| compound | case | method | remark | transition-state Rh–C bond length for the bond being broken [Å] | imaginary frequency of the transition state (magnitude, rigid slab) [cm⁻¹] | Bader charge on the adsorbate in the transition state (net) [e] | E_ZPE(TS) − E_ZPE(IS) [eV] |
|---|---|---|---|---|---|---|---|
| reaction Rh(acac)(cod)* → Rh(acac)* + cod* on Rh(211) precovered with 5.6 CH3 per nm² | 1.78 nm² cell, acac: acetylacetonate, cod: 1,5-cyclooctadiene | rev-vdW-DF2 | the layer rearranges into a higher form than its reference, and a lower one may exist; a lower path may have been missed; DFT didn't follow the whole path | 2.37 | 89 | -0.08 | 0.04 |